Computed values

We ran r2SCAN meta-GGA on In substitutional for Cu at the θ-CuAl₂ (211) twin boundary (substituting for Cu 2.8 Å from the boundary plane, one solute atom per 0.74 nm²) (remark: not checked against measurements; a lower, rearranged form isn't counted) and found that its segregation energy relative to a substitutional site in bulk CuAl₂ (negative = favorable segregation) is 0.29 eV.